In2Al2S3Se in Pm by GLLB-SC → harmonic mean of the directional hole effective masses 0.546 m0